Simulation summary

Q: What does r²SCAN+rVV10 give for tetragonal YCo$_2$Ge$_2$(100) surface [I4/mmm] (3.9 Å film) (remark: doubtful: it includes the strain energy of another functional's geometry)?
A: The specific surface energy is 2.0 J/m^2.

Task: estimate the PBE+D3(BJ) result for an ultrathin sheet of monoclinic ordered BiSbSe$_{0.5}$Te$_{2.5}$ [Pm] (1 layer).
Answer: directional harmonic mean hole mass ⟨1/m$_h$*⟩⁻¹ 0.246 m_0

Task: estimate the HSE06 result for monoclinic ordered GeS$_{0.2}$Te$_{0.8}$(010) surface [Cm] (8.3 Å film).
Answer: calculated lowest direct bandgap 1.356 eV

Q: What does PBE give for Y-site Lu (Lu$_\text{Y}$) in a sheet of YCI (1 in 8)?
A: The a is 3.895 Å, the lattice parameter b is 7.312 Å, the vertical distance between the top and bottom atoms is 6.958 Å, the mean dopant-site bond length (CN = 5) is 2.556 Å and the relative variation of the area per atom is -0.476 %.

Q: What does PBE give for the (100) surface of WTiO4 [I-4m2] (5.9 Å film)?
A: The specific surface energy is 1.2 J/m^2.

Q: What does PBEsol give for trigonal ordered Mg$_{0.5}$Cd$_{0.5}$S [P3m1]?
A: The volume per atom is 24 A^3/atom.

Q: What does r2SCAN give for Co-site Zn (Zn$_\text{Co}$) in tetragonal Mo$_2$Co$_2$Ni [I4/mmm] (1 in 10)?
A: The density of states N(E) averaged over approximately E$_F$ ± 0.4 eV is 0.803 states/eV per atom, the spin polarization P close to the Fermi level is -32.82 %, the net spin magnetic moment per cell is 18.74 μ_B and the maximum local spin moment is 1.775 μ_B.

Q: What does PET-OMat-S (machine-learned potential) give for cubic RbKPtCl$_6$ [F$\bar{4}$3m]?
A: The bulk elastic modulus is 11 GPa.

Task: estimate the PBEsol result for triclinic ordered Cd$_{0.6}$Zn$_{0.4}$S$_{0.6}$Te$_{0.2}$Se$_{0.2}$ [P1].
Answer: effective mass of electrons 0.10 m_0

Q: What does PBE give for L12 FeNi$_3$ [Pm$\bar{3}$m] (remark: doubtful: it includes the strain energy of another functional's geometry)?
A: The enthalpy of mixing ΔH$_{mix}$ with respect to pure Fm$\bar{3}$m nickel and Fm$\bar{3}$m iron is -156.7 meV atom⁻¹.

Task: estimate the SCC-DFTB+LJ (tight binding) result for a neutral vacancy (V$_\text{C}$) (site 1 of 2) in 2H graphite (C) (under +3% of biaxial strain in the (0001) plane, 48-atom cell, from the pure elements) (remark: doubtful: it includes the strain energy of another functional's geometry).
Answer: formation energy 8.3 eV

Q: What does PBEsol give for Si3C2Ge [I-4m2]?
A: The wavenumber of the lowest-lying optical phonon at the Brillouin zone centre (negative if imaginary) is 121.7 cm^-1.

Q: What does PBEsol give for monoclinic FeCo$_4$(001) surface [C2/m] (15.8 Å film)?
A: The net magnetic moment μ is 1.8 μB per atom.

Task: estimate the LDA result for K2WCl6 [Fm-3m].
Answer: formation energy -1.5 eV/atom
Experimentally, it has a formation enthalpy of -1380 kJ/mol (single crystal, 298 K).

Q: What does LDA give for a neutral vacancy on the Sb sublattice (V$_\text{Sb}$) (site 2 of 2) in monoclinic Sb$_6$Se$_2$Te$_7$ [C2/m] (30-atom cell, from the pure elements)?
A: The formation energy is 1.6 eV.

Task: estimate the PBE result for monoclinic GeSi$_2$N$_4$(010) surface [P2$_1$/m] (7.4 Å film).
Answer: EA 4.7 eV